Computed values

Crystal  Case  Functional  Remark  Thermodynamic charge-state transition energy (0/-1) from the top of the germanium valence band [eV]  Thermodynamic charge-state transition energy (-1/-2) from the top of the germanium valence band [eV]
a Ge vacancy near the interface of GeO2 on Ge(001)  5.1 Å into the Ge from interface 1, at a site bonded to 4 Ge  HISS  one site in one model; not converged with the cell's size; the same calculation in HSE06 missed its lab check  0.38  0.47